Simulation summary

SrRuTeO6 [P312, #149], under 5 GPa by MACE-MPA-0 (machine-learned potential) (remark: without LO-TO splitting) => top zone-centre optical mode 619 cm⁻¹
Y2SSe2 [Immm] by r²SCAN (remark: without LO-TO splitting) => top zone-centre optical mode 266 cm⁻¹